Computed values

PBEsol ΔSCF on r2SCAN+rVV10 geometries run on bare Ru(0001), S atom (bonded to H and C, and to 2 Ru of the surface) of intact adsorbed PhSH, coverage 0.99 per nm² (remark: not checked against measurements; at best metastable, as a reacted form is lower) finished: core-level S 2p3/2 binding-energy shift (relative to S bonded to H and C in gaseous PhSH, after adding the adsorbate-free surface's work function) = -0.11 eV
r2SCAN ΔSCF on r2SCAN+rVV10 geometries run on bare Rh(111), S atom (bonded to 2 H, and to 2 Rh of the surface) of intact adsorbed H2S, coverage 1.01 per nm² (remark: not checked against measurements; at best metastable, as a reacted form is lower) finished: shift in S 2p3/2 core ionisation energy (binding energy plus adsorbate-free surface work function) relative to sulfur attached to 2 H in H2S gas = -0.84 eV, initial-state (IS) shift of the S 2p3/2 core-electron binding energy from that of S attached to 2 H in gaseous H2S, corrected by adding the adsorbate-free surface's work function = 3.12 eV, screening contribution to the S 2p3/2 binding energy shift with respect to S bound to 2 H in gaseous H2S, with the work function of the adsorbate-free surface added = -3.96 eV
RPBE ΔSCF on r2SCAN+rVV10 geometries run on clean Cu(111) surface, S atom (bonded to H, and to 3 Cu of the surface) of intact adsorbed SH, areal coverage of 1.14 per square nanometer (remark: not checked against measurements) finished: shift in S 2p3/2 core ionisation energy (binding energy plus adsorbate-free surface work function) relative to sulfur attached to 2 H in H2S gas = -3.56 eV
RPBE ΔSCF on r2SCAN+rVV10 geometries run on bare C54-TiSi2(001), S atom (bonded to H and C, and to Ti of the surface) of intact adsorbed EtSH, coverage 0.64 per nm² (remark: not checked against measurements; the thin slab distorts; the surface is metastable, as it has a lower form) finished: core-level S 2p3/2 binding-energy shift (relative to S bonded to H and C in gaseous EtSH, after adding the adsorbate-free surface's work function) = -1.62 eV